Computed values

Compound, Symmetry, System, Functional, Remark, "Mean initial-state Sn 3d binding energy shift of 2 atoms at 3.0 Å from the defect centre, relative to the pristine crystal [eV]", "Mean initial-state Sn 3d binding energy shift of 2 atoms at 3.2 Å from the defect centre, relative to the pristine crystal [eV]"
rutile stannic oxide, P4_2/mnm, "F-Al pair (F_{O}–Al_{Sn}), q = 0", DFT (r2SCAN), "such values missed their lab check, which had only other elements", 0.41, -0.03